Computed values

crystal	system	functional	remark	result
complex of one oxygen vacancy and 2 fluorine atoms near the a-Al2O3/a-InGaZnO4 interface	6.4 Å into the a-InGaZnO4 from interface 1	HISS	one site in one model; the defect moves or rebonds away from this site; a lower structure may be missing; not checked against measurements	passivation reaction energy referenced to F2 molecules, with the Fermi level at mid-gap of amorphous InGaZnO4 (negative = exothermic) -4.35 eV; energy change on passivating with 2 HF and liberating H2 (negative if exothermic), EF at mid-gap of amorphous InGaZnO4 1.73 eV
oxygen-vacancy–fluorine complex near the interface of an amorphous Al2O3 film on amorphous In3GaZn2O8	2.2 Å into the a-Al2O3 from interface 1	HISS	one site in one model; a nearby site is lower; a lower state of another sort isn't counted; a lower structure may be missing; not checked against measurements	passivation reaction energy referenced to F2 molecules, with the Fermi level at mid-gap of amorphous In3GaZn2O8 (negative = exothermic) -3.94 eV; reaction energy of passivation by HF with release of 1/2 H2, Fermi level at midgap of amorphous In3GaZn2O8 (negative = exothermic) -0.90 eV
oxygen-vacancy–fluorine complex near the interface of an amorphous SiO2 film on amorphous InGaZnO4	2.2 Å into the a-InGaZnO4 from interface 2	HISS	one site in one model; the defect moves or rebonds away from this site; an unsure charge correction; a lower structure may be missing; not checked against measurements	passivation reaction energy referenced to F2 molecules, with the Fermi level at mid-gap of amorphous InGaZnO4 (negative = exothermic) -2.80 eV; reaction energy of passivation by HF with release of 1/2 H2, Fermi level at midgap of amorphous InGaZnO4 (negative = exothermic) 0.24 eV